Formula & Symmetry & System & Method & Theoretical min. direct gap [eV] \\
\hline
BaGeH2O4 & I-42d & at the lattice parameters of SrH2GeO4 & HSE06@PBE & 6.763 \\